With r²SCAN, we obtain for RhNaCs2Cl6 (space group Fm-3m) an average electron effective mass of 0.81 m0.
Calculations on GaInW2O8 (space group Imm2) (4.5 GPa) with r²SCAN (remark: without LO-TO splitting) yield a maximum zone-center phonon frequency (no LO-TO splitting) of 794 cm^-1.
Calculations on Rb4PdPtSe4 (space group C2/m) with SevenNet-l3i5 (machine-learned potential) yield a formation energy from the elements of -0.90 eV/atom.
Calculations on Lu3CuO6 (space group P-1) with HSE yield a calculated Eg of 2.02 eV.